{"formula": "InGaPSb", "sg": "No. 160", "xc": "DFT-PBEsol", "formation energy [eV atom⁻¹]": -0.05}
{"formula": "WMoSeSTe2", "case": "sheet", "xc": "DFT-PBEsol", "remark": "doubtful: it includes the strain energy of another functional's geometry", "formation energy [eV atom⁻¹]": -0.44}
{"formula": "Ta2NbRu3", "sg": "No. 123", "xc": "DFT-PBEsol", "formation energy [eV atom⁻¹]": -0.27}
{"formula": "Hf2ZrSTe3Se2", "sg": "Cm", "xc": "r²SCAN+rVV10", "remark": "doubtful: it includes the strain energy of another functional's geometry", "formation energy [eV atom⁻¹]": -1.32}
{"formula": "CrMoN2", "sg": "No. 156", "xc": "MACE-MPA-0 (machine-learned potential)", "formation energy [eV atom⁻¹]": -0.43}
{"formula": "Ge2N2O", "sg": "No. 36", "xc": "RPBE", "remark": "doubtful: it includes the strain energy of another functional's geometry", "formation energy [eV atom⁻¹]": -0.28}
{"formula": "Ti3Zr3N4", "sg": "No. 8", "xc": "PW91", "formation energy [eV atom⁻¹]": -1.55}
{"formula": "VSSe", "sg": "P3m1", "case": "sheet, 1 layer", "xc": "DFT-PBEsol", "remark": "doubtful: it includes the strain energy of another functional's geometry", "formation energy [eV atom⁻¹]": -0.81}
{"formula": "In2NP", "sg": "No. 156", "xc": "PET-MAD-S 1.6 (machine-learned potential)", "formation energy [eV atom⁻¹]": -0.07}
{"formula": "MoSn2", "sg": "P6222", "xc": "DFT (r2SCAN)", "formation energy [eV atom⁻¹]": 0.22}
{"formula": "In2SeS", "sg": "C2/m", "case": "sheet, 1 layer", "xc": "LAK", "remark": "doubtful: it includes the strain energy of another functional's geometry", "formation energy [eV atom⁻¹]": -0.68}
{"formula": "Sn3CSi12", "sg": "No. 119", "xc": "DFT-PBE", "remark": "doubtful: it includes the strain energy of another functional's geometry", "formation energy [eV atom⁻¹]": 0.30}
{"formula": "Au3In", "sg": "No. 59", "xc": "WC", "remark": "doubtful: it includes the strain energy of another functional's geometry", "formation energy [eV atom⁻¹]": -0.13}
{"formula": "HfZrN2", "sg": "No. 123", "xc": "PET-OMat-S (machine-learned potential)", "formation energy [eV atom⁻¹]": -1.81}
{"formula": "Mg2Cd2S2TeSe", "sg": "No. 6", "xc": "PET-MAD-S 1.6+D3(BJ) (machine-learned potential)", "formation energy [eV atom⁻¹]": -1.09}
{"formula": "Li4ZnCdCl8", "sg": "F-43m", "xc": "PBE+D3", "formation energy [eV atom⁻¹]": -1.66}
{"formula": "CrFeN2", "sg": "No. 156", "xc": "WC", "formation energy [eV atom⁻¹]": -0.33}
{"formula": "RhCuAl2", "sg": "P4/mmm", "xc": "PET-OMat-S (machine-learned potential)", "formation energy [eV atom⁻¹]": -0.64}
{"formula": "RuPdSi4", "sg": "No. 166", "xc": "DFT-PBE", "formation energy [eV atom⁻¹]": -0.27}
{"formula": "Ca9Sn2GeO3", "sg": "No. 164", "xc": "revTPSS", "remark": "doubtful: it includes the strain energy of another functional's geometry", "formation energy [eV atom⁻¹]": -1.67}
{"formula": "Al5InGa2P6As2", "sg": "No. 1", "xc": "PBE+D3", "remark": "doubtful: it includes the strain energy of another functional's geometry", "formation energy [eV atom⁻¹]": -0.49}
{"formula": "Ge3Si3N8", "sg": "Pm", "xc": "SCAN", "remark": "doubtful: it includes the strain energy of another functional's geometry", "formation energy [eV atom⁻¹]": -0.72}
{"formula": "Mn2PdNi", "sg": "No. 123", "xc": "PET-OMat-S (machine-learned potential)", "formation energy [eV atom⁻¹]": -0.12}
{"formula": "SnGe3Se2Te2", "sg": "No. 8", "xc": "DFT (r2SCAN)", "remark": "doubtful: it includes the strain energy of another functional's geometry", "formation energy [eV atom⁻¹]": -0.13}
{"formula": "Ga2GeTe", "sg": "No. 160", "xc": "MACE-MPA-0 (machine-learned potential)", "formation energy [eV atom⁻¹]": -0.17}
{"formula": "Sn3SiO8", "sg": "No. 3", "xc": "SevenNet-0+D3(BJ) (machine-learned potential)", "formation energy [eV atom⁻¹]": -1.96}
{"formula": "V2MnCoSb2", "sg": "No. 160", "xc": "PET-OMat-S (machine-learned potential)", "formation energy [eV atom⁻¹]": -0.16}
{"formula": "K2PbPCl", "sg": "Cmmm", "xc": "SevenNet-l3i5 (machine-learned potential)", "remark": "doubtful: it relaxed to a cell whose proportions differ from the given one's by over 8%", "formation energy [eV atom⁻¹]": -0.67}
{"formula": "HfTi2C3", "sg": "No. 164", "xc": "DFT-PBE", "formation energy [eV atom⁻¹]": -0.87}
{"formula": "CdZn3S3Se", "sg": "No. 8", "xc": "MACE-MPA-0+D3(BJ) (machine-learned potential)", "formation energy [eV atom⁻¹]": -0.77}
{"formula": "Na2LiTe3", "sg": "No. 63", "xc": "DFT-PBEsol", "formation energy [eV atom⁻¹]": -0.68}
{"formula": "Li9Bi2Sb", "sg": "No. 71", "xc": "DFT-PBEsol", "formation energy [eV atom⁻¹]": -0.60}